Computed values

With PBEsol+D3(BJ)+U, we obtain for chalcopyrite AlCuS2 [I-42d] (+3% uniaxial strain along [001]) a strain-induced change in total energy of 2.846 meV/atom and a uniaxial stress σ (positive in tension) of 1.830 GPa.

With PET-OMat-S (machine-learned potential), we obtain for Rb2CaThO4 [P2/m] (+1.2% biaxial strain in the (010) plane) a strain-induced change in total energy of 2.115 meV/atom and an avg. in-plane stress (+ = tension) of 1.460 GPa.

Calculations on hexagonal ordered KSe0.5S0.5 [P6_3mc] (+4.5% biaxial strain in the (0001) plane, other dimensions held) with DFT (LDA) yield a strain-induced change in total energy of 21.43 meV/atom and an avg. in-plane stress (+ = tension) of 2.415 GPa.

With PET-MAD-S 1.6 (machine-learned potential), we obtain for WC-type HfS (+1.2% biaxial strain in the (11-20) plane) a strain-induced change in total energy of 4.695 meV/atom and an avg. in-plane stress (+ = tension) of 3.607 GPa.

Calculations on Cu2HgSnS4 [I-42m] (-1.5% biaxial strain in the (001) plane) with r²SCAN+SOC yield a strain-induced change in total energy of 2.194 meV/atom and an avg. in-plane stress (+ = tension) of -1.114 GPa.

With DFT-PBEsol, we obtain for M'-O4TaY (+2% biaxial strain in the (100) plane, other dimensions held) a strain-induced change in total energy of 9.964 meV/atom and an avg. in-plane stress (+ = tension) of 6.277 GPa.

With DFT-r2SCAN, we obtain for CuGaSeTe [I212121] (+2.4% biaxial strain in the (100) plane) a strain-induced change in total energy of 6.769 meV/atom and an avg. in-plane stress (+ = tension) of 1.793 GPa.

With PET-OMat-S (machine-learned potential), we obtain for ceria (CeO2) (+2.4% uniaxial strain along [110]) a strain-induced change in total energy of 3.508 meV/atom and a uniaxial stress σ (positive in tension) of 3.350 GPa.